When Co2PtW2Si4 [#156] is calculated with TASK, the calculated electronic band gap is 0.0 eV.